compound	case	theory	remark	quadrupole coupling C_Q of ¹⁷O [MHz]
amorphous InGaZnO4 (cooled at 3 K/ps)	O atom (bonded to 2 In and 2 Ga; 2.78 Å from the defect) at an O vacancy holding one H (charge -1; as H on metal; the missing O was bonded to 3 Ga; nearest metals Ga at 1.9 Å, Ga at 2.4 Å, Ga at 2.5 Å, Ga at 2.7 Å and Zn at 3.4 Å)	LAK on r2SCAN geometries	such values missed their lab check; a learned potential made the glass; it may ionize in a larger cell; metals trap two of the electrons, and in HSE06 such forms are almost never as stable as charge +1	3.34